First-principles data

| formula | case | method | ΔE_ZPE for the forward barrier from the adsorbed state [eV] | vibrational zero-point contribution to the saddle-point energy relative to the reactants at infinite separation [eV] | zero-point correction to the adsorption energy of the unreacted molecule [eV] | zero-point correction to the reaction energy (from the separated reactants to the product) [eV] |
|---|---|---|---|---|---|---|
| otherwise Cl-covered Si(001)-2×1 | reaction SiH3Cl(g) → SiH2Cl* + H* (dissociative adsorption) at the two atoms of one dimer (bare Si and bare Si), 2.36 nm² cell | r²SCAN+rVV10 | -0.03 | 0.00 | 0.03 | 0.05 |